Calculated properties

According to r2SCAN+rVV10, a polar orthorhombic Hf<sub>0.5</sub>Zr<sub>0.5</sub>O<sub>2</sub>(111) thin film (space group Pca2_1) with iridium (111) top and bottom electrodes shorted together (6 cation planes thick, ordered alloy, fcc Ir strained to fit the film, abrupt single-domain model, polarization counted from cubic fluorite, with 1/2 F added for each outermost cation at its top interface, polarized away from the top interface, at the interface that the polarization points toward) (remark: not checked against measurements) has a N<sub>contacts</sub>/A for Hf(film)–Ir(electrode) of 13.3 per nm², a shortest Hf(film)–Ir(electrode) distance of 2.96 angstrom and an average Hf–Ir contact length (Hf in the film, Ir in the electrode) of 3.29 angstrom.